[r²SCAN] Al5Mn3ReSi3 (P4mm, #99): volume = 13 Å³/atom